When PbMg$_{8}$Hg$_{16}$Cd$_{7}$S$_{32}$ (I-42m) is calculated with HSEsol, the net moment is 0.00 μB per atom. We ran r2SCAN+rVV10 on Cs$_{2}$Cd$_{2}$Te$_{2}$S (C2/m) and found that its net moment is 0.00 μB per atom.